When ordered In₀.₅Ga₀.₅Se [P6₃mc, no. 186] is calculated with r2SCAN+rVV10 with independent particles and HSE06's gap, where absorption reaches 1 per μm, the photon energy at which absorption reaches 1 per μm is 1.40 eV.

When KCu₂VS₄ (potassium copper vanadium sulfide) [Ama2, no. 40] is calculated with r2SCAN+rVV10 with independent particles and HSE06's gap, where absorption reaches 1 per μm (remark: by direct transitions alone, 0.10 eV above the indirect gap), the photon energy at which absorption reaches 1 per μm is 2.19 eV.

When SrAs (strontium arsenide) [P6₃/mmc, no. 194] (gap: own, wavelength: 589, thickness: 500) is calculated with r2SCAN with independent particles and r2SCAN's gap, where absorption reaches 1 per μm, the photon energy at which absorption reaches 1 per μm is 0.50 eV.

When potassium thioantimonate (K₃SbS₄) [I4̄3m, no. 217] is calculated with r2SCAN with independent particles and HSE06's gap, where absorption reaches 1 per μm (remark: by direct transitions alone, 0.33 eV above the indirect gap), the photon energy at which absorption reaches 1 per μm is 3.69 eV.

When Si₂(CN₂)N₂ [Aea2, no. 41] is calculated with r2SCAN+rVV10 with independent particles and HSE06's gap, where absorption reaches 1 per μm (remark: by direct transitions alone, 0.26 eV above the indirect gap), the photon energy at which absorption reaches 1 per μm is 6.04 eV.

When Rb₂CuVS₄ (rubidium copper vanadium sulfide) [Fddd, no. 70] is calculated with r2SCAN+rVV10 with independent particles and HSE06's gap, where absorption reaches 1 per μm (remark: by direct transitions alone, 0.33 eV above the indirect gap), the photon energy at which absorption reaches 1 per μm is 2.25 eV.

We ran r2SCAN+rVV10 with independent particles and HSE06's gap, where absorption reaches 1 per μm on beta-AgI [P63mc] and found that its photon energy at which absorption reaches 1 per μm is 2.57 eV.

We ran r2SCAN with independent particles and G0W0's gap, where absorption reaches 1 per μm on cubic calcium metatantalate and found that its photon energy at which absorption reaches 1 per μm is 4.51 eV.